{"compound": "L12 zirconium trialuminide", "space_group": "Pm3̄m, no. 221", "system": "partner: Al(001), face: (0 0 1)", "method": "r2SCAN+rVV10", "DFT (r2SCAN+rVV10) work of adhesion to the aluminum (001) surface [J/m^2]": 3.02, "r2SCAN+rVV10 wetting ratio with Al(001)": 1.23}